Simulation summary

[MS-B86bl] Ti6CSb (R-3), Sn substituting for Sb, 1 in 4: electronic density of states near the Fermi level (within about 0.4 eV) = 0.763 states/eV per atom
[DFT-r2SCAN] trigonal LaGa2Si2(10-11) surface (P-3m1), 13.0 Å thick film: mean distance to the closest neighbouring atom = 2.598 Å, geometric slab thickness excluding atomic radii = 10.34 Å, smallest interatomic separation = 2.448 Å
[B3LYP] huntite-type TbAl3B4O12 (remark: doubtful): calculated largest gap near EF = 5.856 eV
[DFT-HSE06] Ag3VTe4 (P-43m), Se substituting for Te, 1 in 16 (remark: doubtful: it includes the strain energy of another functional's geometry): energy of substitution = -0.38 eV
[DFT-PBEsol] NaGeP (P63mc), (11-20) surface, 10.9 Å film: γ_surf = 0.74 J/m^2
[optB86b-vdW] orthorhombic CaSn2S5 (Pmmn), v_S^× (4-fold site), 32-atom cell, chemical potentials of the pure elements (remark: doubtful: it includes the strain energy of another functional's geometry): defect formation enthalpy ΔHf = 1.76 eV
[DFT-r2SCAN] orthorhombic ordered In0.5Ga0.5As (Pmm2), v_Ga^× (site 1 of 2), simulation box of 24 atoms: avg. 1NN radial relaxation around the defect (+ outward, − inward) = -0.254 Å, maximum change in position of a host atom = 0.442 Å
[DFT-PBEsol] triclinic InSb2Se(100) surface (P-1), 8.0 Å thick film: γ_surf = 0.45 J/m^2